Computed values

Q: What does HSE give for Y_{C} in cubic diamond (carbon) (charge 0, spin 1/2, about Cs symmetry, nucleus: C with 4 C at 1.50 to 1.56 Å, 2.16 Å from the atom with the most spin, mean of 2 alike)?
A: The isotropic ¹³C hyperfine coupling a is 8.65 MHz, the axial ¹³C hyperfine coupling b (A∥ = a + 2b) is 1.54 MHz, the net spin on the atom (in its Voronoi cell) is 0.009 electrons, the net s spin on the atom (in its PAW sphere) is 0.001 electrons and the net p spin on the atom (in its PAW sphere) is 0.004 electrons.

Task: estimate the HSE result for the Al_{Si}–Al_{Si} pair in 4H-carborundum (P63mc, No. 186) (4H polytype, charge 0, spin 1, on the quasi-cubic site of Si and the quasi-cubic site of Si, about Cs symmetry, nucleus: C with 3 Si at 1.86 Å and 1 Al at 1.97 Å, 3.26 Å from the atom with the most spin, mean of 2 alike) (remark: the ground state is unsure; probably depends on the cell's size).
Answer: isotropic ¹³C hyperfine coupling a 2.47 MHz, axial ¹³C hyperfine coupling b (A∥ = a + 2b) 3.21 MHz, net spin on the atom (in its Voronoi cell) 0.080 electrons, net s spin on the atom (in its PAW sphere) 0.002 electrons and net p spin on the atom (in its PAW sphere) 0.049 electrons